r2SCAN meta-GGA run on a-InGaZnO₄ model prepared by cooling at 3 K/ps, O atom (bonded to 1 In and 3 Zn; 3.21 Å from the defect) at an O vacancy holding two H (charge +2; as one H on metal and a hydroxyl; the missing O was bonded to 3 In and 1 Zn; nearest metals In at 2.1 Å, In at 2.1 Å, In at 2.6 Å, Zn at 2.7 Å and Ga at 3.2 Å) (remark: such values missed their lab check; a learned potential made the glass) finished: ¹⁷O quadrupole coupling C_Q (eQV_zz/h) = -3.01 MHz, η (EFG) = 0.39